Computed values

| Formula | Symmetry | System | Theory | Remark | Result |
|---|---|---|---|---|---|
| GaInAsSb | R3m, rhombohedral | V$_{In}^{0}$ center, 28-site supercell | GGA-PBEsol | doubtful | total spin moment per cell 0.354 μ_B; largest local magnetic moment (spin contribution) 0.021 μ_B |
| HfFe$_{2}$ZnO$_{6}$ | R3, rhombohedral | V$_{Zn}^{0}$ center, 40-site supercell | PBEsol+U | - | total spin moment per cell 2 μ_B; largest local magnetic moment (spin contribution) 4.127 μ_B |
| half-Heusler HfCoBi | F-43m | Ru substituting for Co, 1 in 8 | BLYP | doubtful | total spin moment per cell 0.233 μ_B; largest local magnetic moment (spin contribution) 0.022 μ_B |
| AlScO$_{3}$ | R3c, rhombohedral | Pb$_{Al}$ center, with 12.5% lead | GGA-PBE | - | total spin moment per cell 0.999 μ_B; largest local magnetic moment (spin contribution) 0.266 μ_B |
| 3C-SiC | F$\bar{4}$3m, cubic | Bi$_{Si}$ center, 1 of 16 replaced | HSE | doubtful | total spin moment per cell 0.000 μ_B; largest local magnetic moment (spin contribution) 0.000 μ_B |
| ordered W$_{0.5}$Mo$_{0.5}$S$_{2}$ | P$\bar{3}$m1, trigonal | V$_{Mo}^{0}$ center, 48-site supercell | PBE+D3(BJ) | doubtful: the moment doesn't fit the electron count, so bands are partly filled on this k-mesh | total spin moment per cell 1.768 μ_B; largest local magnetic moment (spin contribution) 0.192 μ_B |
| sinoite (Si$_{2}$N$_{2}$O) | - | V$_{N}^{0}$ center, 30-site supercell | DFT-LDA | - | total spin moment per cell 1 μ_B; largest local magnetic moment (spin contribution) 0.171 μ_B |
| ordered CdS$_{0.6}$Se$_{0.4}$ | R3m, rhombohedral | V$_{Cd}^{0}$ center (site 2 of 5), 30-site supercell | SCAN | doubtful: the moment doesn't fit the electron count, so bands are partly filled on this k-mesh | total spin moment per cell 0.735 μ_B; largest local magnetic moment (spin contribution) 0.118 μ_B |
| MoZnSr$_{2}$O$_{6}$ | I4/m, tetragonal | vanadium atom occupying a molybdenum lattice site, 1 of 4 replaced | r²SCAN+D3(BJ)-ATM | doubtful | total spin moment per cell 1 μ_B |
| LiPSe$_{2}$ | Cc, monoclinic | As$_{Se}$ center (2-fold site), at a (100) biaxial strain of +2.4% (ordered structure's axes), site fraction 1/16 | DFT-LDA | doubtful: the moment doesn't fit the electron count, so bands are partly filled on this k-mesh | total spin moment per cell 0.557 μ_B; largest local magnetic moment (spin contribution) 0.155 μ_B |
| rock-salt SrTe | Fm-3m | I substituting for Te, 1 in 16 | DFT-LDA | doubtful | total spin moment per cell 0.000 μ_B; largest local magnetic moment (spin contribution) 0.000 μ_B |
| ordered GaSe$_{0.75}$S$_{0.25}$ | P3m1, trigonal | V$_{Ga}^{0}$ center (site 1 of 4), 32-site supercell | DFT-LDA | doubtful | total spin moment per cell 0.211 μ_B; largest local magnetic moment (spin contribution) 0.039 μ_B |